Simulation summary

We ran r2SCAN on the neutral point defect Vac_{Al} in purple plague (Al2Au) (supercell size: 24 atoms) and found that its mean outward shift of the defect site's first shell of neighbours is 0.048 Å and its largest shift of a host atom is 0.048 Å.

We ran r2SCAN on a neutral Li vacancy (11-fold site) in Li2Si (R-3m) (24-atom cell) and found that its mean outward shift of the defect site's first shell of neighbours is -0.074 Å and its largest shift of a host atom is 0.344 Å.

We ran PBE on the neutral point defect Vac_{In} in AlIn2P3 (P-3m1, #164) (supercell size: 24 atoms) and found that its mean outward shift of the defect site's first shell of neighbours is 0.061 Å and its largest shift of a host atom is 0.095 Å.

When the neutral point defect Vac_{Nb} (site 2 of 2) in NbSiC2 (P3m1, #156) (supercell size: 32 atoms) is calculated with PBEsol, the mean outward shift of the defect site's first shell of neighbours is 0.043 Å and the largest shift of a host atom is 0.135 Å.